First-principles data

Q: What does DFT (PBEsol) give for the band of the Ge-H stretch of GeH bonded to three Ge (2 modes per cell) beside the reacting site before the step Si2H6(g) → Si2H5* + H* (at two bonded surface atoms (bare Ge and bare Ge)) on Ge(110) covered with hydrogen except at the reacting site (1.4 nm² supercell) (remark: not checked against measurements)?
A: The out-of-plane IR intensity per cell is 29 km/mol.

Task: estimate the DFT (PBEsol) result for the band of the rock of GeH2 bonded to two Ge (mixed with the motion of the slab's own bonds; rock of GeH3 bonded to Ge; one mode per cell) at the reacting site after the step Ge2H6(g) → Ge2H5* + H* (at the two atoms of one dimer (bare Si and bare Ge)) on otherwise H-terminated Si(001)-2×1 (2.4 nm² supercell) (remark: not checked against measurements; the product may have lower forms; less sure, as it couples to atoms that were held; rough, from few k-points).
Answer: per-cell infrared absorption intensity summed over x and y in the surface plane 5.7 km/mol

Q: What does DFT (PBEsol) give for the band of the antisymmetric Si-N stretch of NH bonded to two Si (one mode per cell) at the reacting site after the step N-H* + SiMe3Cl → N-SiMe3* + HCl on β-Si3N4(0001) covered with NH2 (6.0 nm⁻²) and NH (6.0 nm⁻²) (1.5 nm² supercell) (remark: not checked against measurements; the product may have lower forms; rough, from few k-points)?
A: The per-cell infrared absorption intensity summed over x and y in the surface plane is 120 km/mol.

Task: estimate the DFT (PBEsol) result for the band of the bend of NH bonded to Al and Si (one mode per cell) at the reacting site after the step N-H* + SiMe3(NMe2) → N-SiMe3* + HNMe2 on NH2/H-terminated AlN(10-10) (one NH2 on each surface Al, one H on each surface N) (0.9 nm² supercell) (remark: not checked against measurements; the product may have lower forms; rough, from few k-points).
Answer: per-cell infrared absorption intensity summed over x and y in the surface plane 2.7 km/mol

Task: estimate the DFT (PBEsol) result for the band of the antisymmetric C-H stretch of CH2 bonded to two C (2 modes per cell) at the reacting site after the step O-H* + Ir(MeCp)(chd) → O-Ir(chd)* + MeCpH (chd = 1,3-cyclohexadiene) on (101)-oriented alpha-cristobalite SiO2 with 4.9 Q3 Si-OH surface sites per nm² (1.6 nm² supercell) (remark: not checked against measurements; the product may have lower forms; rough, from few k-points).
Answer: per-cell infrared absorption intensity summed over x and y in the surface plane 1.1 km/mol

Q: What does r²SCAN+rVV10 give for the band of the skeletal bend at CH bonded to two C and Ir (mixed with the rock of CH3 bonded to Pt; skeletal bend at Pt bonded to four C and three Ir; the higher in wavenumber of 2 such; one mode per cell) at the reacting site after the step Pt(MeCp)Me3 → Pt(MeCp)Me2* + Me* on bare Ir(111) surface (1.0 nm² supercell) (remark: not checked against measurements; other bonds also changed, which the equation doesn't show; the product may have lower forms)?
A: The out-of-plane IR intensity per cell is 2.1 km/mol.

Q: What does r²SCAN+rVV10 give for the band of the Al-C stretch of CH3 bonded to Al (mixed with the rock of CH3 bonded to Al; one mode per cell) at the reacting site after the step AlMe2(OiPr) → AlMe(OiPr)* + Me* on bare Mo(110) (1.1 nm² cell) (remark: not checked against measurements; the product may have lower forms)?
A: The out-of-plane IR intensity per cell is 7.7 km/mol.

Task: estimate the r²SCAN+rVV10 result for the band of the bend of SiH bonded to three Ge (2 modes per cell) at the reacting site before the step Si-H* + HfCl4 → Si-HfCl3* + HCl on Si0.5Ge0.5(100)-(2×1), with one H on each dimer atom (1.2 nm² cell) (remark: not checked against measurements; one random arrangement of the alloy).
Answer: out-of-plane IR intensity per cell 0.3 km/mol

Task: estimate the r²SCAN+rVV10 result for the band of the rock of CH2 bonded to C and two Ru (the 3rd highest in wavenumber of 3 such; one mode per cell) at the reacting site after the step Et* → CH2=CH2* + H* (earlier: Et is adsorbed alone) on bare Ru(0001) (1.0 nm² cell) (remark: not checked against measurements; the product may have lower forms).
Answer: out-of-plane IR intensity per cell 2.0 km/mol

Task: estimate the r²SCAN+rVV10 result for the band of the O-H stretch of weakly hydrogen-bonded OH bonded to two Hf (one mode per cell) at the reacting site before the step O-H* + (O)2HfCl2* → (O)3HfCl* + HCl (earlier: HfCl4 binds at O-H and loses Cl as HCl, then the grafted group loses Cl as HCl to another O-H; one surface proton had also moved) on hydroxylated monoclinic HfO2(001), with 7.6 bridging OH per nm² (1.1 nm² cell) (remark: not checked against measurements).
Answer: out-of-plane IR intensity per cell 35 km/mol

Q: What does r²SCAN+rVV10 give for the band of the symmetric In-O stretch of OH bonded to three In (mixed with the In-O stretch of OH bonded to Hf and In; one mode per cell) at the reacting site after the step O-H* + HfCl4 → O-HfCl3* + HCl on bixbyite In2O3(111) hydroxylated to 3.4 bridging OH groups per nm² (1.8 nm² supercell) (remark: not checked against measurements; the product may have lower forms; less sure, as it couples to atoms that were held)?
A: The out-of-plane IR intensity per cell is 16 km/mol.

Task: estimate the rev-vdW-DF2 result for the band of the O-H stretch of OH bonded to Ga (one mode per cell) at the reacting site before the step O-SiH3* + H2O → O-SiH2(OH)* + H2 (earlier: SiH3(NiPr2) binds at O-H and loses NiPr2 as HNiPr2) on amorphous InGaZnO4 slab bearing 6.9 OH per square nanometer of surface (1.2 nm² supercell) (remark: not checked against measurements; one small patch, and a learned potential made the glass).
Answer: out-of-plane IR intensity per cell 3.3 km/mol